According to PBEsol, IrRhCo₂ intermetallic (space group Cm) (-2% [010] uniaxial strain) has a distance from Rh to its farthest first-shell neighbor of 2.625 Å and a mean transverse normal strain of 0.483 %. According to PBE, Pd₃Rh₃SbBi₅ (space group Cm) (-1.2% [010] uniaxial strain) has a distance from Rh to its farthest first-shell neighbor of 2.926 Å and a mean transverse normal strain of 0.477 %. According to PBEsol, IrRh₂Al₃ intermetallic (space group C2/m) (-1.2% isotropic strain within the (001) plane) has a distance from Rh to its farthest first-shell neighbor of 2.590 Å and a lattice strain Δd/d_0 of the (001) planes of 0.892 %.